Simulation summary

crystal  space group  system  method  E_strain [meV per atom]  σ (uniaxial, tension positive) [GPa]
ZrAgAl  No. 187  -1.5% strain applied along the [0001] axis  MACE-MPA-0 (machine-learned potential)  1.237  -1.392
CsY2TlSe4  P-6m2  +0.5% uniaxial strain along [0001]  PET-MAD-S 1.6 (machine-learned potential)  0.143  0.297